Compound & Symmetry & Functional & Result \\
\hline
TiAuAl2 & P4/mmm, tetragonal & r2SCAN & DOS(EF) (with SOC) 0.43 per eV per atom \\
Ba3In3Sn8 & Immm, orthorhombic & r2SCAN & interband imaginary permittivity ε″ at 3 eV 15; interband imaginary permittivity ε″ at 5 eV 4.2 \\
CsScVF6 & Imma, orthorhombic & r²SCAN+U & size of the Sc NMR quadrupolar coupling CQ 14.0 MHz; frequency of the uppermost Sc NQR line 2.96 MHz; principal EFG component Vzz at the V site -2.32 ×10²¹ V/m²; (Vxx − Vyy)/Vzz at the V site 0.39; size of the V NMR quadrupolar coupling CQ 2.92 MHz; frequency of the uppermost V NQR line 0.616 MHz \\
CeRu2P2 & I4/mmm & r2SCAN & ρ × λ (worst axis) 22.9 ×10⁻¹⁶ Ω m²; transport spin polarization Pt -43 % \\
Sc2Pd5Ag & Pbam, orthorhombic & r2SCAN & Bader partial charge averaged over Sc sites 1.65 e; Bader partial charge averaged over Pd sites -0.61 e; Bader partial charge averaged over Ag sites -0.26 e \\
Sc3NiPd2 & P4/mmm, tetragonal & r2SCAN & average interband ε₂ between 800 and 2500 nm 13 \\
Sr6SbP2I3 & C2/m, monoclinic & r²SCAN+rVV10 & hull distance 10 meV per atom; cohesion energy 3.80 eV atom⁻¹; ρ 4.21 g/cm3; spin-orbit-corrected formation energy per atom -1.632 eV atom⁻¹ \\
Mg2Tl & P-62m & r2SCAN & interband imaginary permittivity ε″ at 3 eV 10; interband imaginary permittivity ε″ at 5 eV 1.7 \\